Within PBE+D3, the (11-20) facet of Al2NP (R3m) (6.9 Å thick) is found to have an electron affinity χ of 3.87 eV.
Within rev-vdW-DF2, a freestanding sheet of Mo4Se5S3 (Cm) (1 monolayer) (remark: doubtful) is found to have an electron affinity χ of 4.06 eV.